First-principles data

HSE06 ΔSCF predicts that a Si atom (bonded to 3 N at 1.60 to 1.68 Å; 2.1 Å from the defect's centre; 6.6 Å into the amorphous Si3N4 from the interface) at an N vacancy (charge 0; spin moment 1 μB; 6.2 Å into the amorphous Si3N4 from the interface) in a stack of SiO2 on Si3N4 (remark: atoms' shifts narrowly missed their lab check; one small model of the interface; the mean of any spin-split line; the frozen core made Si's shifts 12% too large in test molecules) has a Si 2p core-level shift (CLS) referenced to the same atom in the defect-free cell of -0.45 eV. PBEsol ΔSCF on HSE06 geometries gives a Si atom (bonded to 4 O at 1.59 to 1.74 Å; 0.0 Å from the defect's centre; 0.6 Å into the amorphous SiO2 from the interface) at a regular Si atom (as a self-trapping site) (charge +2; 0.6 Å into the amorphous SiO2 from the interface) in a stack of monoclinic-phase (001) HfO2 on top of a-SiO2 (remark: atoms' shifts narrowly missed their lab check; one small model of the interface; the frozen core made Si's shifts 12% too large in test molecules) a Si 2p core-level shift with respect to the mean binding energy in the interior of a-SiO2 without the defect of 0.70 eV, a Si 2p initial-state shift with respect to the average binding energy in the interior of the amorphous SiO2 without the defect of 1.31 eV and a total minus initial-state Si 2p BE shift, both measured from the mean line inside the amorphous SiO2 with the defect absent of -0.61 eV.